Simulation summary

We ran r2SCAN on V(Co)-mediated Ti(Co) diffusion in CaF2-type CoSi₂ (path: the lowest for long-range travel) (remark: not checked against measurements) and found that its migration energy barrier is 2.94 eV, its activation volume for migration (positive when the barrier increases with pressure) is 7.3 Å³, its rate of change of the diffusion barrier with equibiaxial tensile strain in the (001) plane, lowest value over orientations is -209 meV/%, its dE_m/dε for in-plane biaxial strain, (001) plane (ε > 0 in tension, max. over orientations) is 66 meV/%, its min. dE_m/dε over orientations (uniaxial stress ∥ [100], tensile ε > 0) is -109 meV/% and its maximum strain derivative of the migration barrier over orientations, uniaxial stress along [100] (tensile strain positive) is 63 meV/%.
When the gas-phase EI fragmentation CHFClBr + e⁻ → [CHFBr]⁺ + Cl + 2e⁻ is calculated with PBE0-D3(BJ)//ωB97X-D3(BJ), the 0 K thermochemical threshold energy is 11.76 eV.
When the nearest metal to an H on metal at an O vacancy holding one H (charge +1) in amorphous InGaZnO4 of low density (5.24 g/cm³) is calculated with HSE06 on r2SCAN geometries (remark: such values missed their lab check; a learned potential made the glass; some sites aren't minima in HSE06; some sites include a lasting rearrangement of the glass), the maximum absolute ⁷¹Ga quadrupolar coupling constant C_Q among 13 sites where that atom is Ga is 24.1 MHz and the ⁷¹Ga NMR C_Q magnitude spread (1σ, 13 sites where that atom is Ga) is 5.3 MHz.
We ran r2SCAN+rVV10 on the band of the O-H stretch of OH bonded to Si (2 modes per cell) at the reacting site before the step O-H* + SiH2I2 → O-SiH2I* + HI on amorphous SiO₂ surface with 4.1 OH groups per nm² (in-plane cell area of 1.5 nm²) (remark: such values missed their lab check in r2SCAN+rVV10; one small patch, and a learned potential made the glass) and found that its ω_harm (intensity-weighted mean) is 3842 cm-1, its anharmonic wavenumber estimated from a Morse potential is 3657 cm-1 and its harmonic frequency with H replaced by D is 2798 cm-1.
When B migration by the vacancy mechanism in β-Ga2O3 (space group C2/m) (path: the lowest for long-range travel along one line, on Ga's site, paired with a vacancy of Ga, charge -3) is calculated with r2SCAN (remark: not checked against measurements), the migration energy barrier is 2.13 eV.
We ran r2SCAN+rVV10 on the reaction Sc(acac)* + Hacac(g) → Sc(acac)2* + H* (on O) at a top Sc atom (originally bonded to 5 O) on clean bixbyite Sc₂O₃(111) (surface area of 1.67 nm² per cell) (remark: not checked against measurements; a state may be metastable) and found that its ligand uptake energy (negative = exothermic) is -1.77 eV.
When the gas-phase dissociation In(vinyl)2⁺ → In(vinyl) + C2H3⁺ is calculated with ωB97M-V//ωB97X-D3(BJ) (remark: not checked against measurements), the D(0 K) is 3.93 eV.
We ran harmonic transition-state theory on optB88-vdW//rev-vdW-DF2 on the loss of one H atom from adsorbed CH₃CHC(O)CHCCC to the Ir(211) surface, leaving CH₂CHC(O)CHCCC* and H* (remark: the same calculation in rev-vdW-DF2 missed its lab check on barriers) and found that its 200 °C forward rate constant, log10(k/s⁻¹) is 7.0, its 300 °C forward rate constant, log10(k/s⁻¹) is 8.0, its 400 °C forward rate constant, log10(k/s⁻¹) is 8.7 and its log10 of the backward rate constant in site⁻¹ s⁻¹ at 300 °C and unit coverages is 3.7.
When the gas-phase oxidative addition Ir(MeCp) + SiH2Cl2 → Ir(SiH2Cl)(MeCp)Cl is calculated with r2SCAN-D4//ωB97X-D3(BJ) (remark: the same calculation in ωB97M-V missed its lab check on transition metals' reaction enthalpies; strong spin-orbit coupling is left out), the enthalpy of reaction at 298 K is -326.7 kJ mol⁻¹.
When a surface O atom (bonded to H and Al, and to Si of the adsorbate; 0.5 Å below the adsorbate-free surface's top heavy atom) beside intact adsorbed SiI4 on amorphous Al₂O₃ with a surface OH density of 7.2 nm⁻² (θ = 0.90 nm⁻²) is calculated with r2SCAN+rVV10 (remark: one small patch, and a learned potential made the glass; the surface is metastable, as it has a lower form; at best metastable, as a reacted form is lower), the O–H bond length is 0.97 Å, the O–Al bond length is 1.93 Å and the O–Si(ads) bond length is 1.84 Å.
When the gas-phase reaction Nb(NtBu)I3 → Nb(NtBu)I2 + I is calculated with a collision-limit estimate on ωB97M-V//PBE0-D3(BJ) (remark: not checked against measurements; unsure, as CCSD(T) disagrees), the upper-bound log10 k(p→∞) at 200 °C, with k in s⁻¹ is -12.9, the upper-bound log10 k(p→∞) at 300 °C, with k in s⁻¹ is -7.4 and the upper-bound log10 k(p→∞) at 400 °C, with k in s⁻¹ is -3.5.
We ran LAK on r2SCAN geometries on a Zn atom (neighbours O at 1.94, 1.97, 2.01 and 2.05 Å; nearest metal In at 2.96 Å; 4.78 Å from the defect) at an O vacancy holding two H (charge +1; as H2; the missing O was bonded to 1 In, 1 Ga and 1 Zn; nearest metals Ga at 2.0 Å, Zn at 2.0 Å, In at 2.9 Å, Ga at 3.1 Å and Ga at 3.2 Å) in amorphous In-Ga-Zn oxide (In:Ga:Zn = 1:2:1) (remark: not checked against measurements; a learned potential made the glass; the isotropic part lacks core polarization; this form is never the stable one in HSE06) and found that its ⁶⁷Zn isotropic hf coupling is 12.0 MHz, its ⁶⁷Zn hyperfine principal value (smallest in magnitude) is 11.2 MHz, its zinc-67 principal hyperfine parameter A of intermediate magnitude is 11.5 MHz and its principal ⁶⁷Zn hyperfine coupling constant of largest magnitude is 13.2 MHz.
When SiGe (F-43m) with Al on 3.7% of the Si sites (8.7×10²⁰ cm⁻³) (ordered alloy, periodic array of neutral dopants, at the undoped r2SCAN lattice) is calculated with r2SCAN (remark: not checked against measurements), the average linear lattice strain if the cell were allowed to relax is 0.131 %, the solute lattice expansion coefficient (linear strain per solute number density) is 1.51 Å³ and the calculated bandgap shift caused solely by the dopants' lattice strain is 0.006 eV.
We ran HSE06 on Fᵢ in monoclinic HfO₂ (total spin moment of 1 μB in the 0 charge state and 0 μB in the -1 charge state, with a metastable structure in the 0 charge state) and found that its (0/-) level relative to the valence band maximum is 1.23 eV and its (0/-) level's depth below the conduction band minimum is 4.49 eV.
We ran r2SCAN on a Ga atom (bonded to 4 O; 3.41 Å from the defect) at an O vacancy (charge 0; the missing O was bonded to 2 In and 1 Ga; nearest metals Ga at 1.6 Å, In at 1.9 Å, In at 2.4 Å, Ga at 3.0 Å and Ga at 3.4 Å) in amorphous In-Ga oxide (In:Ga = 1:2) (remark: not checked against measurements; a learned potential made the glass; with the core hole its sign may differ) and found that its initial-state contribution to the Ga 1s binding energy shift from the average over Ga atoms in the defect-free film is 0.23 eV and its initial-state chemical shift of the Ga 1s XPS binding energy from the same atom's defect-free value is -0.03 eV.
When a slab model of the orthorhombic Pca21 ZrO₂ (100) surface (free-standing, 6 cation layers) (polar axis along c, 2 HF adsorbed on each surface per 26 Å² cell) is calculated with one-shot HSE06 on r2SCAN+rVV10 orbitals and geometries (remark: not checked against measurements; sensitive to the arrangement of H; the k-mesh can miss a band edge), the two-surface average ionization energy (IE) is 8.47 eV, the electron affinity χ (two-surface average) is 2.77 eV and the calculated Eg (counting any surface states) is 5.7 eV.